DFT results

A V_Zn-F_O pair in ZnO (charge 0, spin 1/2, about C1 symmetry, nucleus: Zn with 4 O at 1.93 to 2.01 Å, 2.01 Å from the atom with the most spin) was studied in PBEsol on HSE06 geometries, where its quadrupole coupling constant of ⁶⁷Zn equals 8.12 MHz and its spin density integrated over the atom's Voronoi cell equals 0.017 electrons.
A V_Zn-Si_Ga pair in InGaZnO4 (space group P2/m) (Ga and Zn ordered in rows, charge 0, spin 1/2, about C1 symmetry, nucleus: Zn with 4 O at 1.97 to 1.99 Å, 1.99 Å from the atom with the most spin) was studied in PBEsol on HSE06 geometries (remark: this charge is never the stable one), where its quadrupole coupling constant of ⁶⁷Zn equals 8.96 MHz and its spin density integrated over the atom's Voronoi cell equals 0.008 electrons.